{"formula": "Ni₁₃Ga₉ (010)", "sg": "C2/m, #12", "case": "NSP calculation", "xc": "r²SCAN", "specific surface energy [J m⁻²]": 1.8}
{"formula": "CsErZnTe₃ (011)", "sg": "Cmcm, #63", "xc": "r²SCAN", "specific surface energy [J m⁻²]": 0.3}
{"formula": "SeF6", "sg": "R-3", "case": "(11-23) surface", "xc": "r2SCAN+rVV10", "specific surface energy [J m⁻²]": 0.1}
{"formula": "BiTe₂ (311)", "sg": "C2/m, #12", "xc": "r2SCAN+rVV10", "specific surface energy [J m⁻²]": 0.4}